Simulation summary

Within HSE06 ΔSCF on r2SCAN+rVV10 geometries, an N atom (in a molecule with no bond to the surface; bonded to 2 H and Si; accepting an H bond from O, donating an H bond to O) of intact adsorbed SiMe3(NH2) on α-cristobalite SiO$_2$(101) with 4.9 Q³ silanols/nm² (surface coverage 0.61 nm⁻²) (remark: not checked against measurements) is found to have a core-level N 1s binding-energy shift (relative to N bonded to 2 H and Si in gaseous SiMe3(NH2)) of 0.26 eV.

The N-Zr pair (N$_{O}$–Zr$_{La}$) in hexagonal lanthanum oxide (charge 0, on the O site with 4 La at 2.37 to 2.45 Å, atom: N with 1 Zr at 1.97 Å and 3 La at 2.39 Å, part of the defect) was studied in HSE06 ΔSCF on r2SCAN geometries (remark: such values missed their lab check), where its N 1s core-level binding energy shift relative to substitutional N on the O site in charge state -1 equals 0.88 eV.

Within HSE06 ΔSCF on r2SCAN+rVV10 geometries, an N atom (in C11H24N3Zr; bonded to 2 C and Zr; accepting an H bond from O; one of 2 alike) of reacted ZrCp(NMe2)3 (turned into C11H24N3Zr (with H from the slab, on O)) on amorphous Al$_2$O$_3$ surface at a coverage of 7.2 OH per nm² (surface coverage 0.45 nm⁻²) (remark: not checked against measurements; one small patch, and a learned potential made the glass; the surface is metastable, as it has a lower form; other products may be lower) is found to have a N 1s CLS relative to gas-phase ZrCp(NMe2)3 reference (N bonded to 2 C and Zr, mean over 3 atoms) of 0.16 eV.

An N atom (bonded to 3 Ga at 1.84 to 1.86 Å; 2.6 Å from the defect's centre; 0.9 Å into the GaN from the interface at the N face (000-1) of GaN) at interstitial H (charge -1; 1.0 Å into the amorphous Si3N4 from the interface at the N face (000-1) of GaN) in a stack of Si$_3$N$_4$/GaN system (polar GaN orientations) was studied in HSE06 ΔSCF (remark: atoms' shifts narrowly missed their lab check; one small model of the interface), where its N 1s XPS peak shift towards higher binding energy from the mean peak position inside defect-free GaN equals -1.55 eV.

An N atom (bonded to 1 N at 1.41 Å and 4 Ti at 2.02 to 2.26 Å; 2.7 Å from the defect's centre; in the electrode's outer plane) at interstitial O (2.3 Å into the electrode from the electrode's outer plane) in a stack of TiN(001)/amorphous ZrO$_2$/TiN(001) with an excess of 5.2 O atoms nm⁻² was studied in PBEsol ΔSCF on r2SCAN geometries (remark: atoms' shifts narrowly missed their lab check; one small model of the interface; includes a wider rearrangement of the stack; atoms move off their sites), where its ΔBE (N 1s, same atom, with defect minus without) equals 1.10 eV, its N 1s initial-state shift referenced to the same atom without the defect equals 0.79 eV and its core-hole screening contribution to the N 1s shift with respect to the same atom in the absence of the defect equals 0.31 eV.

An N atom (bonded to 2 C and Zr, and to Zr of the surface; one of 2 alike) of intact adsorbed Zr(NMe2)4 on bare, unpassivated ($\bar{1}$11) surface of the monoclinic polymorph of ZrO$_2$ (surface coverage 0.75 nm⁻²) was studied in r2SCAN ΔSCF on r2SCAN+rVV10 geometries (remark: not checked against measurements; at best metastable, as a reacted form is lower), where its N 1s CLS (reference: N coordinated to 2 C and 1 Zr in a free Zr(NMe2)4 molecule) equals -0.22 eV, its initial-state contribution to the N 1s core-level shift relative to N bonded to 2 C and Zr in gas-phase Zr(NMe2)4 equals 0.82 eV and its screening contribution to the N 1s binding-energy shift relative to N bonded to 2 C and Zr in tetrakis(dimethylamido)zirconium vapour equals -1.04 eV.

The In-Li pair (In$_{Ga}$–Li$_{i}$) in wurtzite gallium nitride (P6$_3$mc, hexagonal) (charge +1, atom: N with 1 Li at 1.89 Å, 3 Ga at 1.97 to 1.99 Å and 1 In at 2.12 Å, 1.9 Å from the defect) was studied in r2SCAN ΔSCF (remark: such values missed their lab check), where its N 1s core-level binding energy shift from the defect-free crystal equals 0.40 eV, its initial-state term of ΔE$_B$(N 1s) (defective minus perfect crystal) equals 0.46 eV and its final-state relaxation contribution to the N 1s BE shift from the perfect-lattice value equals -0.06 eV.

An N atom (in C2H6N; bonded to 2 C, and to Ti of the surface) of reacted Ta(NMe2)5 (split into C8H24N4Ta (on Si and Ti) and C2H6N (on Ti)) on clean C54-TiSi$_2$(001) (surface coverage 0.64 nm⁻²) was studied in PBEsol ΔSCF on r2SCAN+rVV10 geometries (remark: not checked against measurements; the thin slab distorts; the surface is metastable, as it has a lower form; other products may be lower), where its core-level N 1s binding-energy shift (relative to N bonded to 2 C and Ta in gaseous Ta(NMe2)5, a mean over 5 such atoms, after adding the adsorbate-free surface's work function) equals -1.37 eV.